{"formula": "ZrSeTe", "sg": "#164", "case": "nanosheet, 2 layers", "xc": "DFT-LDA", "density of states within about 0.2 eV of the Fermi level [states/eV per atom]": 0.237}
{"formula": "Pd", "case": "(001) film, about 10 Å thick, with Cu for the outermost Pd", "xc": "GGA-PBEsol", "density of states within about 0.2 eV of the Fermi level [states/eV per atom]": 1.216}
{"formula": "Ni4InSb", "sg": "P-6m2", "case": "(11-20) surface, 6.4 Å film", "xc": "GGA-PBE", "density of states within about 0.2 eV of the Fermi level [states/eV per atom]": 0.945}
{"formula": "AlIn3Sb2Bi2", "sg": "#42", "xc": "PBE+D3(BJ)", "density of states within about 0.2 eV of the Fermi level [states/eV per atom]": 0.283}
{"formula": "CuSnP2", "sg": "#122", "case": "(110)-oriented surface, 3.9 Å film", "xc": "GGA-PBE", "density of states within about 0.2 eV of the Fermi level [states/eV per atom]": 0.616}
{"formula": "HfSnSe2Te2", "sg": "#6", "case": "nanosheet, 2 layers", "xc": "DFT-LDA", "density of states within about 0.2 eV of the Fermi level [states/eV per atom]": 0.213}
{"formula": "NbMo2S6", "sg": "#8", "case": "nanosheet, 1 layer", "xc": "DFT-LDA", "density of states within about 0.2 eV of the Fermi level [states/eV per atom]": 0.444}
{"formula": "FeSi-type AuBe", "case": "(001)-oriented surface, 7.0 Å film", "xc": "GGA-PBE", "density of states within about 0.2 eV of the Fermi level [states/eV per atom]": 0.250}
{"formula": "D019 WCo3", "case": "(0001)-oriented surface, 6.1 Å film", "xc": "GGA-PBE", "density of states within about 0.2 eV of the Fermi level [states/eV per atom]": 0.985, "spin polarisation near the Fermi level [%]": -53.97, "largest spin moment on one atom [μB]": 0.742}
{"formula": "bcc W", "case": "(111)-oriented surface, 7.4 Å film", "xc": "r²SCAN", "density of states within about 0.2 eV of the Fermi level [states/eV per atom]": 0.937}
{"formula": "Pb3GeSn2", "sg": "#156", "case": "(11-20)-oriented surface, 9.5 Å film", "xc": "GGA-PBE", "remark": "doubtful", "density of states within about 0.2 eV of the Fermi level [states/eV per atom]": 0.308}
{"formula": "MgPb", "sg": "P4/mmm", "case": "(110) surface, 15.7 Å film", "xc": "PW91", "density of states within about 0.2 eV of the Fermi level [states/eV per atom]": 0.483}